Calculated properties

At the LAK ΔSCF on r2SCAN geometries level, an In atom (with a share of the trapped electrons; neighbours O at 2.16, 2.16, 2.32 and 2.52 Å; nearest metal Ga at 2.70 Å; 1.8 Å from the defect) at an O vacancy (charge 0; the missing O was bonded to 2 In and 1 Ga; nearest metals Ga at 1.6 Å, In at 1.8 Å, In at 2.4 Å, Ga at 3.4 Å and In at 3.6 Å) in reduced-density amorphous InGaZnO4 (ρ = 4.75 g cm⁻³) (remark: not checked against measurements; a learned potential made the glass) shows an In 3d core-level binding energy shift relative to the In average in the defect-free film of 0.18 eV.